Simulation summary

1. Ge5 Si1 Sn4 in No. 44, -3% (010) biaxial strain: DFT (PBEsol) mean density of states in a window of roughly ±0.2 eV centred on E_F 0.110 states/eV per atom, strain energy 15.30 meV per atom, ⟨σ_∥⟩ (tension positive) -3.011 GPa
2. La4 Li2 Pd3 Pt3 in No. 139: hybrid DFT (HSE06) mean density of states in a window of roughly ±0.4 eV centred on E_F 0.340 states/eV per atom
3. NaRbKAs in F-43m: DFT (PBEsol) enthalpy of formation -0.17 eV atom⁻¹
4. SnO2 (tin dioxide) in No. 82: evGW@r2SCAN theoretical E_g 5.77 eV [experiment: SnO2 (phase not stated): band gap = 3.6 eV (macroscopic bulk)]
5. Al2 As2 In4 N1 Sb3 in No. 6: PBEsol+D3(BJ) (remark: doubtful: it includes the strain energy of another functional's geometry) energy relative to the composition-weighted average of In4Al2NSb5 and In4Al2NAs5 in their Pm forms -4.793 meV per atom
6. Al4PAs3 in Pmm2, -4.5% uniaxial strain along [001], other dimensions held: SOGGA11-X theoretical E_g 3.50 eV
7. MgSe (magnesium selenide) in No. 156: hybrid DFT (HSE06) theoretical E_g (direct) 3.630 eV [experiment: MgSe (zincblende, F-43m): band gap = 4.0 eV]
8. N6 Ta3 Ti1 Zr2 in No. 155: hybrid DFT (HSE06) atomic volume 10.7 Å^3/atom